Simulation summary

When Ba vacancy in Ba2YAlSe5 (P-1) (site 2i at 0.13 0.48 0.29) is calculated with r2SCAN+rVV10 with HSE06 band edges (remark: further charges may be stable), the zero-phonon energy for electron capture at a centre of charge -1 is 1.70 eV, the Franck-Condon shift dFC for capture of an electron by a center of charge -1 is 0.56 eV, the average phonon energy ⟨ħω⟩ for electron trapping at a defect of charge -1 is 24 meV, the lower bound on the electron–phonon coupling strength (Huang–Rhys S) for electron capture at defect charge -1 is 23.2, the classical activation energy for non-radiative electron capture by a centre of charge -1 is 0.58 eV and the peak emission energy Eem for electron capture at charge -1 (if radiative) is 1.14 eV.

We ran r2SCAN with HSE06 band edges on a hydrogen interstitial in CaMg3GeN4 (Cm, #8) (host decomposition products as atomic reservoirs) (remark: further charges may be stable) and found that its formation energy ΔEf with the Fermi level at the center of the bandgap is 0.80 eV.

We ran r2SCAN with HSE06 band edges on Li on Mg's site in Na4MgTeO6 (C2) (in the growth that favours it most) (remark: further charges may be stable) and found that its formation energy ΔEf with the Fermi level at the center of the bandgap is 0.35 eV.

When zirconium-site scandium in m-zirconia is calculated with r2SCAN, the ε(−/0) − Ev is 0.08 eV.

When S on Cd's site in Cd4OS3 (Pmn21) (site 2a at 0 0.82 0.45) is calculated with r2SCAN with HSE06 band edges, the zero-phonon energy for electron capture at a centre of charge +1 is 0.90 eV, the Franck-Condon shift dFC for capture of an electron by a center of charge +1 is 0.70 eV, the average phonon energy ⟨ħω⟩ for electron trapping at a defect of charge +1 is 24 meV and the classical activation energy for non-radiative electron capture by a centre of charge +1 is 0.01 eV.

We ran r2SCAN with HSE06 band edges on interstitial magnesium in orthorhombic magnesium metasilicate perovskite (remark: further charges may be stable) and found that its number of singly occupied orbitals in the +2 charge state is 0.00, its number of singly occupied orbitals in the +1 charge state is 1 and its number of singly occupied orbitals in the 0 charge state is 0.00.

We ran r2SCAN with HSE06 band edges on GeAs2O4 (P21/c, #14) (remark: Its two limits cross in one growth, so at every Fermi level some native defect's formation energy is below zero, and by these energies the crystal would disorder or decompose in that growth) and found that its p-type doping limit above the VBM is 1.75 eV and its EC − EF at the n-type dopability limit is 2.48 eV.

When O vacancy in Mg3ZnO4 (Pmmm) (site 2s at 0.5 0 0.24) is calculated with r2SCAN with HSE06 band edges (remark: further charges may be stable), the emission bandwidth at 300 K for electron capture by a center of charge +2 is 0.66 eV.